At the PBEsol level, In3Al2As4Sb [R3m] shows an energy of formation of -0.21 eV/atom.
At the r²SCAN level, the Fe-Pt-Ni compound FePtNi10 [C2/m] (-2.4% strain applied along the [010] axis) shows a longest distance from Pt to its first shell of neighbours of 2.556 Å and a mean transverse strain of 0.950 %.
According to HSE06, Mn4HgSTe4 [R3m] (remark: not the ground state) has a calculated band gap of 0.93 eV.
At the PET-MAD-S 1.6 (machine-learned potential) level, Zn2HfO4 (zinc hafnium oxide) [Fd-3m] shows a volume of 11.5 Å³/atom.
At the PBEsol level, K2CaI3Br [Cm] shows a bulk modulus of 15 GPa.
At the WC level, the Pt-Au-In compound Pt5AuIn2 [I4/mmm] (remark: doubtful: it includes the strain energy of another functional's geometry) shows an energy of formation of -0.33 eV/atom.
At the LDA level, GaS2 (gallium sulfide) [P1] shows a calculated band gap of 1.18 eV.
At the r²SCAN level, HgSb2Se2Cl2 [C2/m] (+1.6% (001) biaxial strain) (remark: doubtful) shows a mean electronic relative permittivity of 7.841 and a long-wavelength refractive index (mean over directions) of 2.800.
According to PET-MAD-S 1.6 (machine-learned potential), Ga4N3As [P3m1] (+1.5% uniaxial strain along [1-100]) (remark: without LO-TO splitting) has a top optical phonon of 659 cm-1.
At the r²SCAN level, Ti4In3 [P6/mmm] shows a resistivity from phonons at 300 K (in the basal plane) of 39.42 μΩ cm, a resistivity from phonons at 300 K (along c) of 15.08 μΩ cm, an electron-phonon coupling constant λ of 0.260 and an electrons' mean free path at 300 K of 8.746 nm.
According to r²SCAN, ordered Mg0.5Hg0.5O [R-3m] (-1.2% strain applied along the [0001] axis) (remark: doubtful: two programs disagree under PBEsol) has a shortest distance from O to its first shell of neighbours of 1.985 Å.
According to DD-RSH-CAM, rock-salt ZnO [Fm-3m] (+1.5% uniaxial strain along [001]) has a calculated smallest direct gap of 4.511 eV. Experimentally, unstrained ZnO (hexagonal, P63mc) has a band gap of 3.3 eV.